Within r2SCAN+U, WMnF5 (#8) is found to have a calculated band gap of 3.18 eV.